SiS₂ [P2₁/c], V_Si, in the growth that favours it most | r2SCAN+rVV10 with HSE06 band edges (remark: further charges may be stable) | ΔHf (EF = E_VBM + Eg/2): 2.03 eV
C₂₈H₂₀Br₂HgN₈O₂ [P1̄], F_O, in equilibrium with the phases into which the crystal would decompose | r2SCAN+rVV10 with HSE06 band edges (remark: further charges may be stable) | ΔHf (EF = E_VBM + Eg/2): 2.01 eV
AgCu₂NbSe₄ [P4̄2m], V_Cu, in the growth that favours it most | r2SCAN+rVV10 with HSE06 band edges | ΔHf (EF = E_VBM + Eg/2): 0.30 eV
CaNb2O4 [Pbcm], Cl on O's site, site 4d at 0.49 0.64 0.25, in the growth that favours it most | r2SCAN with HSE06 band edges (remark: further charges may be stable) | ΔHf (EF = E_VBM + Eg/2): 2.69 eV
2H-WSe₂ [P6₃/mmc], P_Se, in the growth that favours it most | r2SCAN+rVV10 with HSE06 band edges | ΔHf (EF = E_VBM + Eg/2): 0.54 eV
Ca₃InP₃ [Pnma], Pᵢ, in the growth that favours it most | r2SCAN with HSE06 band edges (remark: further charges may be stable) | ΔHf (EF = E_VBM + Eg/2): 1.67 eV
Ga₃Al₂P₃S₃ [Pmm2], Mg_Ga, site 2h at 0.5 0.17 0.49, in the growth that favours it most | r2SCAN with HSE06 band edges | ΔHf (EF = E_VBM + Eg/2): 1.19 eV
AuAsOS [P2₁], O_S, site 2a at 0.22 0.2 0.81, in the growth that favours it most | r2SCAN with HSE06 band edges | ΔHf (EF = E_VBM + Eg/2): 1.11 eV